First-principles data

Q: What does r2SCANh give for B16Cu16PdS16Se15 (P1, #1)?
A: The formation energy per atom is -0.32 eV atom⁻¹.

Task: estimate the DFT (r2SCAN) result for CoGa3Ni2 (P-3m1, #164) (no spin).
Answer: theoretical electronic band gap 0.00 eV